DFT results

With r2SCAN+rVV10, we obtain for BaAu2SnSb (space group I-4m2, no. 119) a 5p-projected electron count per Ba site in the occupied bands of 6.0, an occupied Ba 5p band center relative to the Fermi level of -13.73 eV, a 5d-projected electron count per Au site in the occupied bands of 9.7, an occupied Au 5d band center relative to the Fermi level of -4.76 eV, a 5s-projected electron count per Sn site in the occupied bands of 1.7 and an occupied Sn 5s band center relative to the Fermi level of -6.97 eV.
With r2SCAN+rVV10, we obtain for Gd7CoI12 (space group P1, no. 1) a 5d-projected electron count per Gd site in the occupied bands of 2.1, a 4f-projected electron count per Gd site in the occupied bands of 7.1, a Gd 4f-band center vs. VBM (occupied states) of -6.13 eV, a 3d-projected electron count per Co site in the occupied bands of 7.7, a Co 3d-band center vs. VBM (occupied states) of -2.21 eV and a 5p-projected electron count per I site in the occupied bands of 5.3.
With DFT (r2SCAN), we obtain for YRu2Ga2C (space group P4/mmm, no. 123) an unscreened Drude plasma energy of 4.07 eV, a minimum unscreened plasma energy over polarizations of 3.98 eV, a first (lowest) plasmon energy of 15.54 eV, a Q_LSP (−ε′/ε″) at 633 nm of 0.11, an absorptance averaged over the solar spectrum in the opaque limit of 45 % and a VLT (10 nm film) of 33 %.
With r2SCAN+rVV10, we obtain for delafossite TlYbSe2 a size of the spin moment per ytterbium atom with spin-orbit interaction included of 0.54 μ_B.
Calculations on MgCr6Ge6 (space group Amm2) with DFT (r2SCAN) yield an average atomic basin volume of magnesium from Bader analysis of 6.3 Å3, an average atomic basin volume of chromium from Bader analysis of 12.1 Å3 and an average atomic basin volume of germanium from Bader analysis of 20.3 Å3.
Calculations on C6H4N6 (space group P21/c) with r2SCAN+rVV10 yield a hole effective mass at 14° from the a axis of 2.7 m0, a m_h* (14° from c*) of 5.1 m0 and a b-axis hole effective mass of 12 m0.
With r2SCAN shifted to the HSE06 gap, we obtain for YAg3Sc2S6 (space group C2/m) a direct absorption edge (α = 1 μm⁻¹) of 3.13 eV, a calculated E_onset − E_g of 0.46 eV, a direct absorption edge (α = 10 μm⁻¹) of 3.30 eV, an α_dir(589 nm) of 0.00 per μm and an ideal solar conversion efficiency of a 0.5 micron thick PV cell without phonon-assisted absorption of 3.3 %.
Calculations on CrRhPt2 (space group I4/mmm, no. 139) with DFT (r2SCAN) yield a Cr-3d N(E_F) per eV per Cr atom of 1.15, a Rh-4d N(E_F) per eV per Rh atom of 1.33 and a Pt-5d N(E_F) per eV per Pt atom of 0.74.
With r2SCAN+rVV10, we obtain for Ac4B4Br5 (space group C2/m, no. 12) an enthalpy of formation of -1.5 eV atom⁻¹.
Calculations on C12H19Cl2N3OPd (space group P-1) with hybrid DFT (HSE06) yield a calculated E_g (direct) of 4.24 eV and a calculated E_g^SOC of 4.12 eV.
With DFT (r2SCAN), we obtain for K3Na5Cl8 (space group R-3m, no. 166) an E_g (r2SCAN, no SOC) of 5.82 eV.
Calculations on Fe2CoRuP2 (space group Pmc21) with DFT (r2SCAN) yield a N(E_F) of 0.54 per eV per atom.
Calculations on KSr2F6 (space group Immm, no. 71) with hybrid DFT (HSE06) yield a size of the largest magnetic moment inside any fluorine atomic sphere of 0.48 μ_B.
With hybrid DFT (HSE06), we obtain for Sr5Ge2P6 (space group Pbam) a calculated electronic band gap of 0.7 eV.
With DFT (r2SCAN), we obtain for Ru2ZrAl (space group Fm-3m, no. 225) a N(E_F) of 0.82 per eV per atom.
Calculations on ScHfN2 (space group P6_3/mmc, no. 194) with DFT (r2SCAN) yield a nearest-neighbour Hf–N distance of 2.22 angstrom and a nearest-neighbour Sc–N distance of 2.30 angstrom.